Computed values

When a layer of adsorbed SiCl on Mo/Si-terminated tetragonal MoSi₂(110) (in-plane cell area 1.25 nm²) is calculated with rev-vdW-DF2, the work function for an areal density of 0.8 adsorbates per nm² is 4.76 eV, the average net Bader charge on each adsorbate at 0.8 nm^-2 is -0.37 e, the work function for an areal density of 3.2 adsorbates per nm² is 5.16 eV, the average net Bader charge on each adsorbate at 3.2 nm^-2 is -0.18 e, the work function for an areal density of 5.6 adsorbates per nm² is 5.36 eV and the average net Bader charge on each adsorbate at 5.6 nm^-2 is -0.12 e. When an O atom (bonded to 2 Ga and 1 Zn; 3.36 Å from the defect) at an O vacancy holding one H (charge +1; as H on metal; the missing O was bonded to 1 Ga and 3 Zn; nearest metals Zn at 1.7 Å, Zn at 1.9 Å, Zn at 2.1 Å, Ga at 2.7 Å and In at 3.5 Å) in amorphous 1:2:1 indium-gallium-zinc oxide is calculated with LAK on r²SCAN geometries (remark: such values missed their lab check; a learned potential made the glass), the C_Q (e²qQ/h) of ¹⁷O is 4.88 MHz. We ran r²SCAN+rVV10 on the reaction Al* + 3 F* + 2 Hacac(g) → Al vacancy + AlF(acac)2(g) + 2 HF(g) at a top Al atom (originally bonded to 5 F) on (112̄0) face of alpha-AlF₃ (surface area of 1.39 nm² per cell) (remark: this method missed its lab check on which materials etch) and found that its energy of the overall reaction per atom removed is 3.17 eV. We ran LC-ωPBE-D3(BJ)/SMD//B3LYP-D4 on aq. H₂O₂ oxidation of SiH₃-SnH₃ (Si-Sn bond, SiGeSn cluster model) (3 extra explicit H2O, [etchant] = 1 M, multistep oxidation pathway) (remark: this method missed its lab check) and found that its Gibbs energy change ΔG for forming the prereaction complex from the separated reactants at 25 °C is 31.8 kJ mol⁻¹, its Gibbs free energy of the first transition state (Si–O formation, Si–Sn cleavage and H transfer) relative to the separated reactants at 25 °C is 112.6 kJ mol⁻¹, its Gibbs free energy of the intermediate (bond cleaved, new group on the central atom) relative to the separated reactants at 25 °C is 104.6 kJ mol⁻¹, its Gibbs energy of the second transition state relative to the separated reactants (Sn-O forms, O-O breaks and 2 H transfers, 25 °C) is 150.5 kJ/mol and its relative Gibbs energy of the post-reaction complex (25 °C, separated reactants as zero) is -403.8 kJ mol⁻¹. We ran PBEsol ΔSCF on r²SCAN+rVV10 geometries on a surface O atom (bonded to 2 Ga, and to Hf of the adsorbate; 1.8 Å below the adsorbate-free surface's top heavy atom) beside the adsorbed product of the step O-H* + HfCl4 → O-HfCl3* + HCl on hydroxylated β-Ga2O3(010), with 5.8 terminal OH and 5.8 bridging OH per nm² (coverage 0.73 per nm²) (remark: its lab check passed, but had no case like this; the product may have lower forms) and found that its E_B(O 1s) (adsorbate-free surface E_vac = 0, calibrated to one experimental line) is 536.00 eV and its binding energy offset of the oxygen 1s photoemission peak from the substrate's own peak is 0.23 eV. We ran HSE06 (relaxed in HSE06) on Cl on O's site in amorphous In-Zn oxide (In:Zn = 5:1) (at an O site originally bonded to Zn at 2.04 Å, In at 2.27 Å, In at 2.32 Å, In at 2.43 Å, In at 2.53 Å) (remark: a learned potential made the glass; not checked against measurements; one site in one model) and found that its (+/−) defect level below the bottom of the conduction band is -1.11 eV. We ran r²SCAN+rVV10 on SiMe3(NHSiMe3) adsorbed on amorphous SiO2 with 4.1 Si-CH3 per nm² (non-dissociative adsorption, θ = 0.69 nm⁻²) (remark: not checked against measurements; one small patch, and a learned potential made the glass) and found that its electronic adsorption energy ΔE_ads, exothermic negative is -0.62 eV. When BuOH adsorbed on amorphous HfO2 with 6.7 OH per nm² (non-dissociative adsorption, θ = 0.84 nm⁻²) is calculated with ωB97M-V//r²SCAN+rVV10 (remark: not checked against measurements; one small patch, and a learned potential made the glass), the electronic adsorption energy ΔE_ads, exothermic negative is -1.46 eV. When an inhibitor layer of imidazole (bound by imidazole → C3H3N2* + H*, opening a bond of the surface) on a-Si₃N₄ with 4.3 NH₂/nm² and 4.3 NH/nm² (A = 1.16 nm² per cell) is calculated with r²SCAN+rVV10 (remark: this method missed its lab check on layers' densities and losses; one patch of a glass that a learned potential made; sensitive to the site; the slab has a lower form; this layer may not form), the incremental reaction energy per molecule from 0 to 0.9 molecules per nm² is -1.41 eV. We ran optB86b-vdW on a parallel bilayer of trigonal prismatic WS₂ with metal over metal and anion over anion (4 GPa pressure applied perpendicular to the layers, first letter is the lowest site, anion sites in capitals) (remark: not checked against measurements; sensitive to the choice of valence shells) and found that its relative enthalpy ΔH with respect to AbA BcB stacking is 188.02 meV per unit cell and its interlayer distance between facing atomic planes is 3.296 angstrom. When a threefold-coordinated C atom with one dangling bond and three Si neighbours, near the interface between Al₂O₃ and 4H-SiC(0001) (1.0 Å into the 4H-SiC from interface 2, the C face, (000-1), of 4H-SiC against Al2O3, total charge +1, reaction: among the atoms of C-H + H on an anion, a step that breaks C-H, O-Al and O-H and forms C-H, O-H and Al-O) is calculated with HISS (remark: one path at one site in one model; not checked against measurements), the reaction energy ΔE_r (E_FS − E_IS) is 0.52 eV. When a T-phase (P42/nmc) ZrO₂ (112) film with 8 layers of metal ions and vacuum on both sides (orientation given for a 3.6 × 3.6 × 5.2 Å bulk cell, each surface carrying 1 adsorbed H₂O per 37 Å²) is calculated with r²SCAN+rVV10 (remark: not checked against measurements; it may have no barrier to the lower form; only metastable), the interlayer relaxation between cation layers 1 and 2 relative to the bulk (numbered from the surface, averaged over both faces) is -7.8 %, the interlayer relaxation between cation layers 2 and 3 relative to the bulk (numbered from the surface, averaged over both faces) is 3.8 %, the interlayer relaxation between cation layers 3 and 4 relative to the bulk (numbered from the surface, averaged over both faces) is 0.3 % and the interlayer relaxation between cation layers 4 and 5 relative to the bulk (numbered from the surface, averaged over both faces) is -0.8 %.